Calculated properties

r2SCAN predicts that CaPdSn (Pnma) has a total magnetic moment per atom of 0.00 μB per atom.

r2SCAN+rVV10 gives Bi2Sn2Te5 (P3m1) an E$_{f}$ of -0.27 eV per atom.

r2SCAN+rVV10 gives Sn$_{3}$Ir$_{2}$S$_{3}$ (R-3) a computed band gap E$_{g}$ of 0.00 eV.

r2SCAN predicts that FeScO2(OH)2 (P21) has a mass density of 3.90 g/cc, an energy relative to competing phases of 29 meV per atom and a cohesion energy of 5.20 eV per atom.

r2SCAN predicts that LuCo$_{4}$B$_{4}$ (P4$_{2}$/nmc) has a shear modulus G of 110.4 GPa and a Young's modulus of 287 GPa.

r2SCAN predicts that LuNi$_{4}$P$_{2}$ (P4$_{2}$/mnm) has an E$_{f}$ of -0.86 eV per atom.

r2SCAN gives RbScS$_{2}$ (R-3m) a mass density of 3.32 g/cc and a cohesion energy of 4.67 eV per atom.

HSE06+D3 gives V(OH)2 (P-3m1) a total magnetic moment per atom of 0.00 μB per atom.

r2SCAN+D4 gives BiTeF (R-3m) a total magnetic moment per atom of 0.00 μB per atom.

r2SCAN predicts that LuNiGa$_{2}$ (Cmcm) has a mass density of 9.54 g/cc, an energy relative to competing phases of -44 meV per atom, a cohesion energy of 4.35 eV per atom and a D(E$_{F}$) of 0.33 per eV per atom.

r2SCAN+U predicts that manganese(II) tungstate (Cmcm) has a mass density of 5.84 g/cc and an energy relative to competing phases of 74 meV per atom. In the lab, MnWO4 (monoclinic, P2/c) shows a density of 7.261 g/cm³ (X-ray).

r2SCAN gives MnRh$_{3}$C (Pm-3m) a total magnetic moment per atom of 1.12 μB per atom.

HSE06 predicts that Ag$_{3}$Au$_{5}$S$_{4}$ (P1) has a computed band gap E$_{g}$ of 1.04 eV.

r2SCAN+rVV10 with independent particles and HSE06's gap, at long wavelengths predicts that LiAuS (Cmme) (gap: HSE06, wavelength: 589, thickness: 500) has an independent-particle refractive index in the long-wavelength limit of 2.51 and a zero-frequency birefringence at the independent-particle level of 0.339.

r2SCAN linear response, mean field predicts that MoTcFeB$_{2}$ (Cmmm) (transition: Néel) has a mean-field Néel temperature T_N from linear-response theory of 726 K.

PBE gives CaWN2 (P63/mmc) an average volume per atom of 11.4 Å³/atom.

r2SCAN gives rhodium diarsenide (P2$_{1}$/c) a mass density of 8.01 g/cc, an energy relative to competing phases of -64 meV per atom and a cohesion energy of 4.29 eV per atom. In experiments on RhAs2 (P21/c), the density is 8.09 g/cm³ (CoSb2 type, pycnometry).

r2SCAN+U gives FeTaCl$_{2}$F$_{6}$ (P4/m) a maximum on-site magnetic moment of 4.00 Bohr magnetons, a J$_{s}$ of 0.00 T and an energy advantage of parallel spin alignment over the best alternative arrangement of -2.7 meV per magnetic atom.

r2SCAN gives ReBe22 (Fd-3m) an E$_{f}$ of -0.07 eV per atom.

r2SCAN gives TlAgHgTeSe (Pnma) a total magnetic moment per atom of 0.00 μB per atom.

r2SCAN gives BeB$_{2}$S$_{4}$ (I-4) a clamped-ion permittivity ε$_{∞}$ computed with the r2SCAN functional of 6.16.

r2SCAN+U gives Sr$_{2}$NiCrO$_{5}$ (Ima2) a total magnetic moment per atom of 0.00 μB per atom.

r2SCAN predicts that VW$_{2}$ReB$_{4}$ (Pmm2) has an average volume per atom of 9.9 Å³/atom.

PBE predicts that Cs$_{2}$ZrTe$_{3}$ (C2/m) (without spin polarization) has a mass density of 3.96 g/cc and a cohesion energy of 3.51 eV per atom.

r2SCAN gives NaSb$_{3}$O$_{8}$ (P2) a total magnetic moment per atom of 0.00 μB per atom.

r2SCAN gives WBe$_{2}$C$_{2}$ (P-3m1) a mass density of 9.25 g/cc, an energy relative to competing phases of 83 meV per atom, a cohesion energy of 6.32 eV per atom and a D(E$_{F}$) of 0.05 per eV per atom.

r2SCAN predicts that NbSiO4 (I41/amd) has an E$_{f}$ of -2.81 eV per atom.

r2SCAN+rVV10 gives FeCoIr2 (P4/mmm) a maximum on-site magnetic moment of 3.17 Bohr magnetons, a J$_{s}$ of 0.00 T, a magnitude of the spin polarization at the Fermi level of 0.0 % and an energy advantage of parallel spin alignment over the best alternative arrangement of -129 meV per magnetic atom.

HSE06 predicts that FeOCl-type titanium(III) oxychloride (Pmmn) has a computed smallest direct gap of 2.56 eV and a mass density of 2.86 g/cc. Measurements on TiOCl (Pmmn) find a band gap of 1.8 eV and a density of 3.14 g/cm³ (FeOCl type, 293 K, pycnometry).

r2SCAN gives NiZrS$_{2}$ (C2/m) an average volume per atom of 17.0 Å³/atom.

r2SCAN gives CsKCoO$_{3}$ (Ama2) a mass density of 3.87 g/cc, an energy relative to competing phases of 28 meV per atom and a cohesion energy of 3.92 eV per atom.

r2SCAN gives Ge$_{5}$As$_{4}$ (C2/m) an average volume per atom of 30.3 Å³/atom.